r²SCAN with a full core hole gives an O atom (neighbours Ga at 1.86 Å (which has 4 O), Ga at 1.91 Å (4 O), In at 2.10 Å (5 O); 1.48 Å from the defect) at an O vacancy (charge +2; the missing O was bonded to 1 In and 2 Ga; nearest metals Ga at 1.9 Å, In at 2.0 Å, Ga at 2.2 Å, In at 2.9 Å and Ga at 3.6 Å) in amorphous In-Ga-Zn oxide (In:Ga:Zn = 2:3:1) (1 eV broadening, energy scale calibrated to ZnO's measured peak) (remark: not checked against measurements; a learned potential made the glass; includes a lasting rearrangement of the glass) an O K-edge XAS peak cross-section (1st of 4 peaks) of 0.99 Mb, a maximum cross-section σ<sub>max</sub> of O K-edge absorption peak 2 of 4 of 1.03 Mb, a photoabsorption cross-section σ at the 3rd of 4 O K-edge peaks of 0.57 Mb and an O K-edge absorption cross section at the 4th of 4 peaks of 0.39 Mb.
HSE06 on r²SCAN geometries gives an O atom (bonded to 4 Zn at 1.89 to 2.34 Å) in amorphous GaZnO_x (Ga/Zn = 1/5) (pristine structure from quench run 3) (remark: such values missed their lab check; a learned potential made the glass) a ¹⁷O quadrupolar coupling constant C_Q of 1.99 MHz.
DFT (PBEsol) gives interstitial Pt in 4H-SiC in P63mc (4H polytype, neutral) (remark: from a small supercell, whose images affect the defect strongly) a d<sub>NN</sub>(Pt–C) of 1.98 angstrom, a bond-stretching force constant k between Pt and its nearest C neighbor of 21.2 eV/Å², a 2nd shortest Pt-C interatomic distance around Pt of 1.99 angstrom, a k<sub>stretch</sub>(Pt–C) for the 2nd closest C atom to Pt of 19.4 eV/Å², a d<sub>NN</sub>(Pt–Si) of 2.13 angstrom and a bond-stretching force constant k between Pt and its nearest Si neighbor of 22.4 eV/Å².
HSE06 on r²SCAN geometries gives an In atom (bonded to 5 O at 2.04 to 2.22 Å) in amorphous In-Zn oxide (In:Zn = 2:1) (defect-free, quenched sample 8) (remark: such values missed their lab check, which had only other elements; a learned potential made the glass; the sign means little, as η is near 1) a C_Q (e²qQ/h) of ¹¹⁵In of -153 MHz.
HSE06 hybrid DFT predicts that N_O near the a-SiO<sub>2</sub>/a-InGaZnO<sub>4</sub> interface (5.5 Å deep in the a-SiO<sub>2</sub> layer measured from interface 1, bonded to 2 Si) (remark: one site in one model) has a total spin magnetization in charge state +3 of 2 μ_B, a shortest interatomic distance from the N atom to a bonded neighbour, O, charge state +3 of 1.233 angstrom, an IAO-based partial atomic charge on N at total charge +3 of 0.00 e and a largest Hirshfeld-projected spin on any one atom, an N atom, charge state +3 of 1.23 μ_B.
rev-vdW-DF2//r²SCAN+rVV10 predicts that the ligand transfer F* + HBr → Br* + HF, which hands Br to a top Al atom (originally bonded to 5 F) on α-AlF<sub>3</sub>(01-12), five-coordinated site (cell area 1.92 nm²) (remark: not checked against measurements) has a relative energy of the most stable bound configuration found, referenced to the separated reactants of -1.06 eV.
rev-vdW-DF2 predicts that the reaction Mo(cyclo[CCHCHCHCH])(Cp)* → Mo(Cp)* + cyclo[CCHCHCHCH]* on Si-terminated hexagonal MoSi2(10-11) (remark: this method puts whole depositions too far uphill) has a ΔE of reaction with adsorbates at infinite separation of -0.34 eV.
HSE06 on r²SCAN geometries gives an O atom (neighbours Ga at 1.98 Å (which has 5 O), In at 2.03 Å (4 O), In at 2.16 Å (5 O); 2.78 Å from the defect) at an O vacancy (charge +2; the missing O was bonded to 1 In and 2 Ga; nearest metals In at 2.4 Å, Ga at 2.9 Å, In at 3.3 Å, Ga at 3.4 Å and Ga at 3.5 Å) in amorphous InGaO_x (In/Ga = 1/1) (remark: such values missed their lab check; a learned potential made the glass; includes a lasting rearrangement of the glass) a ¹⁷O quadrupolar coupling constant C_Q of 6.13 MHz and an EFG asymmetry parameter η of 0.56.
r²SCAN with HSE06 band edges gives an Au<sub>Mg</sub> center in rutile magnesium fluoride in P4<sub>2</sub>/mnm, tetragonal (remark: a further charge may be stable; the carriers may be the host's own; a charge may not be stable; this method missed its lab check) a maximum stable charge state of 2 e.
DD-PBE0 gives interstitial H in non-crystalline In-Ti oxide of metal ratio In:Ti = 5:1 (N = 155 atoms, sample 1) (remark: a learned potential made the glass; not checked against measurements) a thermodynamic transition level (+1/-1) below E<sub>C</sub> (most favorable site per charge state, only hydride configurations at q = -1) of -0.61 eV and a CTL (+1/-1) depth from the CBM, most stable site at each charge of -0.15 eV.
RPBE//rev-vdW-DF2 predicts that iodine loss from adsorbed SiClI (SiClI* → SiCl* + I*) on the Ni/Si-terminated NiSi(010) slab with bulk axes b < a < c has an activation barrier relative to the adsorbed reactant of 0.25 eV.
r²SCAN+rVV10 gives initially clean amorphous Al<sub>2</sub>O<sub>3</sub> with 0.9 O atoms per nm² each replaced by 2 Br (cell area 1.11 nm²) (remark: a rebuilt layer, which a real surface needn't reach; one patch of a glass that a learned potential made) a ⟨q<sub>Bader</sub>⟩ before modification, surface Al sites taking up 1 added Br of 2.57 e, a post-modification mean Bader charge of surface Al bound to 1 added Br of 2.55 e, a mean Al–O back-bond length before modification, for back bonds that stay intact, surface Al bonded to 1 of the added Br of 1.790 angstrom and an avg. Al-O back bond length, modified surface, intact bonds, surface Al with 1 added Br of 1.796 angstrom.